Computed values

Compound; Space group; Case; Functional; Room-temperature linewidth of the acceptor emission band [eV]; HR factor of the defect
GeSi15C16; P3m1; B on C's site; the study of a defect (r2SCAN+rVV10, along one configuration coordinate); 0.40; 3.4
Li2AgI3; Cmc21; Te on I's site; the study of a defect (r2SCAN+rVV10, along one configuration coordinate); 0.35; 16.7
CsCuAl2Te4; Ima2; Ni on Cu's site; the study of a defect (r2SCAN+rVV10, along one configuration coordinate); 0.28; 8.3
Cs2Mg2CdS4; Ibam; Ag on Cd's site; the study of a defect (r2SCAN+rVV10, along one configuration coordinate); 0.41; 17.6
KNi₂AlO₆; R3̄, No. 148; Co_Ni center; the study of a defect (r2SCAN, along one configuration coordinate); 0.32; 3.0